Computed values

crystal	space group	system	method	remark	result
wurtzite zinc oxide	-	point defect C_O	r²SCAN with HSE06 band edges	-	emission width at 300 K (hole capture at charge 0) 0.42 eV
Sr3Ga4O9	P-1, No. 2	point defect Ga_i	r²SCAN with HSE06 band edges	further charges may be stable	emission width at 300 K (electron capture at charge +2) 0.64 eV
ZnCN2	I-42d	Li on Zn's site	DD-RSH-CAM	further charges may be stable	emission width at 300 K (electron capture at charge 0) 0.60 eV
BaMgBiF	P4/nmm	Bi vacancy	r²SCAN+rVV10 with HSE06 band edges	-	emission width at 300 K (hole capture at charge 0) 0.28 eV
W2MoSe6	P-6m2, No. 187	point defect Vac_Mo	r²SCAN+rVV10 with HSE06 band edges	-	emission width at 300 K (hole capture at charge -2) 0.16 eV
lithium calcium germanate (Li2CaGeO4)	I-42m, No. 121	point defect N_O	r²SCAN with HSE06 band edges	-	emission width at 300 K (electron capture at charge 0) 0.68 eV
Mg4TeSe2S	P-4m2, No. 115	point defect Ni_Mg, at (x, y, z) = (0, 0.5, 0.15), Wyckoff 2g	r²SCAN+rVV10 with HSE06 band edges	-	emission width at 300 K (hole capture at charge -1) 0.28 eV
YScO2(O2)	Cm, No. 8	point defect N_O, at (0.78, 0, 0.66), Wyckoff 2a	r²SCAN with HSE06 band edges	-	emission width at 300 K (electron capture at charge 0) 0.73 eV